With PBEsol, we obtain for Na2TlPO4 [Imm2] a calculated energy band gap of 3.4 eV.
With PBEsol, we obtain for Na2PbI4 [Cmmm] ((001) plane strained biaxially by +1.2%) a mean atomic volume of 38 Å^3/atom.
With MS-PBEl, we obtain for GaBP2 [P3m1] a harmonic mean of the directional hole effective masses of 0.324 m₀.
With PBEsol, we obtain for K5CuO4 [C2/m] a mean atomic volume of 19 Å^3/atom.
Calculations on Ga2AlSb3 [P3m1] with r2SCAN yield a calculated energy band gap of 0.6 eV.
Calculations on Li2RaSiSe4 [I-42m] with PBEsol yield a harmonic mean of the directional hole effective masses of 0.739 m₀, a Voigt–Reuss–Hill shear modulus of 17.65 GPa, an isotropic Young's modulus in the Voigt–Reuss–Hill (VRH) scheme of 45.68 GPa, a single-crystal elastic constant C11 of 63.25 GPa and a single-crystal elastic constant C12 of 31.74 GPa.
Calculations on LiCa2AgCl6 [R3] with r2SCAN+D4 (remark: doubtful) yield a harmonic mean of the directional hole effective masses of 3.954 m₀.
Calculations on MgHg2BeZn2S6 [Cm] with r2SCAN+rVV10 yield a mean atomic volume of 21 Å^3/atom.
Calculations on Rh3CuAl4 [P4/mmm] with r2SCAN yield a ρ_calc of 7.584 g cm⁻³, an average nearest-neighbor distance of 2.573 Å, a cell parameter a of 2.963 Å, a lattice constant c of 11.98 Å and a mean distance d_avg of the 8 nearest atoms from the Cu site of 2.566 Å.
With PBEsol, we obtain for Li7TaO6 [R3] (-2.4% axial strain in the [0001] direction) a ΔE vs. the undeformed cell of 2.439 meV per atom and a σ_uniaxial (tensile > 0) of -3.529 GPa.
Calculations on CaHgNi4 [F-43m] with HSE06 (remark: doubtful: the cells may be in different spin or electronic states, so their differences needn't come from the stated change) yield a mean atomic volume of 15 Å^3/atom.
With r2SCAN, we obtain for Nb5Mo3 [P4/mmm] ((100) plane strained biaxially by +2%) a lowest zone-center optical phonon frequency (negative if imaginary) of 35.39 cm-1.